Simulation summary

Task: estimate the r²SCAN+rVV10 result for TlGaSeTe in R3m (remark: doubtful: the gap is so narrow that the bands may be crossed or inverted).
Answer: calculated band gap 0.1 eV

Task: estimate the PBE0 result for monoclinic BiSbBr6 in C2.
Answer: calculated band gap 3.6 eV

Task: estimate the hybrid DFT (HSE06) result for trigonal Sn2GeSeTe2 (11-20) in P3m1 (8.7 Å film).
Answer: calculated band gap 1.1 eV

Q: What does hybrid DFT (HSE06) give for zinc-blende gallium phosphide (110) in F-43m (5.8 Å film)?
A: The calculated band gap is 1.1 eV.
Experimentally, bulk GaP (cubic, F-43m) has a band gap of 2.26 eV (300 K).